DFT results

silicon (Si) by LDA => Hill shear modulus 65.81 GPa, aggregate Young's modulus Y (VRH) 160.9 GPa, C11 163.9 GPa, C12 63.13 GPa, C44 78.68 GPa [experiment: shear modulus = 67 GPa (polycrystal, 298 K), Young's modulus = 169 GPa (single crystal, bulk crystal), C11 = 166 GPa (cubic, single crystal, 298 K), C12 = 63.9 GPa (diamond, 300 K), C44 = 79.6 GPa (diamond, single crystal, pure)]